Computed values

When Fe5Zr [P6/mmm] is calculated with DFT-r2SCAN, the DOS at EF is 0.51 per eV per atom.